Calculated properties

Formula & Symmetry & Case & Theory & Remark & Result \\
\hline
the aqueous reaction HF + Si(OH)3(OHf(OH)3) → SiF(OH)3 + Hf(OH)4 & - & undissociated molecules at 1 mol/L in pure water, no explicit solvent & r²SCAN-D4/SMD//B3LYP-D4 & checked against only a few measurements; the continuum hydrates HF too weakly & Gibbs energy of reaction at 25 °C -23.0 kJ/mol \\
α-AlF$_3$ & R-3c & S atom occupying a F lattice site & DFT (r2SCAN) & - & unpaired electrons (charge +5) 0.0; unpaired electrons (charge +4) 1; unpaired electrons (charge +3) 0.0; unpaired electrons (charge +2) 1; unpaired electrons (charge +1) 0.0; unpaired electrons (charge 0) 1 \\
bare NiAl(110) surface & - & O atom (bonded to H and O) of intact adsorbed H2O2, coverage 1.08 per nm² & RPBE ΔSCF on r²SCAN+rVV10 geometries & its lab check passed, but had no case like this; at best metastable, as a reacted form is lower & core-level O 1s binding energy (from the Fermi level, calibrated to one measured line) 531.56 eV \\
O at an interstitial site in amorphous In-Ga oxide (In:Ga = 1:5 at. ratio) & - & charge -1, with O bonded to Ga at 1.87 Å, Ga at 1.94 Å, In at 2.07 Å & DFT (r2SCAN) & a learned potential made the glass & Bader charge of that O -1.11 e \\
bare W(110) versus amorphous Si3N4 with 4.3 NH2 and 4.3 NH per nm² & - & initial uptake of MoCl5 after the inhibitor tris(dimethylamino)(methyl)silane (100 Pa; a full layer wherever it stays), precursor at 10 Pa & transition-state theory on r²SCAN+rVV10 (no better than guessing on published processes) & this method missed its lab check on sticking probabilities; first steps on ideal surfaces, not a film's selectivity; one patch of a glass that a learned potential made; the slab has a lower form; this approach missed its lab check on selectivity; uptake on Si3N4 may be too high; uptake on W(110) may be too high & log10 of the uptake rate on W(110) over that on Si3N4 (250 °C) 0.0; log10 of the uptake rate on W(110) over that on Si3N4 (400 °C) 0.1; log10 of the uptake rate on W(110) over that on Si3N4 (550 °C) 0.5 \\
BN & F-43m & substitutional Mn on the B site at the (111) intrinsic stacking fault, charge -1 & DFT (r2SCAN) & - & Bader charge of Mn (on the site nearest the fault plane) 1.32 e; distance from Mn to its nearest atom (on the site nearest the fault plane) 1.854 Å; Bader charge of Mn (far from the fault) 1.30 e; distance from Mn to its nearest atom (far from the fault) 1.848 Å \\
gaseous CoCl2(CO) & - & - & PBE0-D3(BJ) & a ground state's spin is unsure & dipole moment 3.15 D; HOMO energy -8.20 eV; calculated HOMO-LUMO gap 4.29 eV; zero-point energy 24.5 kJ/mol; standard entropy at 298 K 371 J/(mol K); harmonic wavenumber of the strongest infrared band 2276 cm-1 \\
bare Ru(0001) & - & reaction [C3H7O]* + Hf(NMe2)4 → NMe2* + [C3H7O]Hf(NMe2)3 (Hf(NMe2)4 = tetrakis(dimethylamido)hafnium) at a full inhibitor layer of isopropanol (bound by iPrOH → C3H7O* + ½ H2; 3.8 per nm²), 1.57 nm² cell & rev-vdW-DF2//r²SCAN+rVV10 & not checked against measurements; the separated products may be too high & reaction energy (from the separated reactants to the separated products) -0.35 eV \\